LDA run on Ni finished: magnetic moment = 0.60 μB/atom [expt.: saturation moment per atom 0.604 μB (fcc)]
GGA-PBE run on tetragonal KCr2As2 (I4/mmm, tetragonal) finished: magnetic moment = 1.04 μB/atom